Simulation summary

LaYAl2 (P4/mmm) / r²SCAN+SOC / volume per atom: 26 Å³/atom
Cd3 S2 Te2 Zn1 (P3m1), at 6 gigapascals / DFT (LDA) / volume per atom: 25 Å³/atom
Ca1 H6 Zr1 (Fm-3m) / DFT-r2SCAN / volume per atom: 18 Å³/atom
Cu3Al (P63/mmc) / DFT-PBEsol / volume per atom: 12 Å³/atom
Fe1 Mn2 Ti3 (P4/mmm) / PET-OMat-S (machine-learned potential) / volume per atom: 13 Å³/atom
Cd1 Hg1 S1 Te1 (P3m1) / DFT-r2SCAN / volume per atom: 30 Å³/atom
Ag1 Au2 Sb2 Sn1 (P-4m2) / BEEF-vdW / volume per atom: 26 Å³/atom
Ga5P2As2Sb (R3m), +0.5% biaxial strain in the (10-10) plane / DFT-HSE06 / volume per atom: 23 Å³/atom